Within ωB97M-V/C-PCM//B3LYP-D4, the aqueous cleavage of the Si-C bond of Si(OH)2F-CH2SiH3 (a cluster model of SiC or SiCO) by water (helped by ethylenediamine) (3 further explicit waters, etchant at 1 mol/L, an alternative to the lowest path found, associative path) (remark: this method missed its lab check) is found to have a Δ‡G at 25 °C (greatest increase from the reactants or any preceding local minimum) of 122.8 kJ/mol.
Within r2SCAN meta-GGA, a near-interface O_i at the Al₀.₂₅Ga₀.₇₅N(0001)/Al₂O₃ interface (5.9 Å into the Al0.25Ga0.75N from interface 1, the Ga face, (0001), of Al0.25Ga0.75N against Al2O3, bonded to 1 Al + 3 Ga at charge +2, bonded to 1 Al + 2 Ga at charge -2) (remark: one site in one model; a metastable level in HSE06; the same calculation in HSE06 missed its lab check) is found to have a thermodynamic charge-state transition energy (0/-1) from the valence band top of Al₀.₂₅Ga₀.₇₅N of 2.74 eV.